rev-vdW-DF2 run on monoclinic ZrSeTe (space group No. 12), freestanding sheet, 1 ML finished: cleaving energy = 0.34 J/m2
r²SCAN run on tetragonal ZrRuPdGa (space group No. 119), Ru_Pd (q = 0) defect, 32 atoms/cell finished: DOS within ~0.4 eV of EF = 0.349 states/eV per atom
r²SCAN run on monoclinic RhRu6 (space group No. 12) finished: DOS within ~0.4 eV of EF = 1.032 states/eV per atom
r²SCAN run on orthorhombic ordered Hf0.25Zr0.75RhCuZn (space group No. 23) finished: atomic volume = 15.1 A^3/atom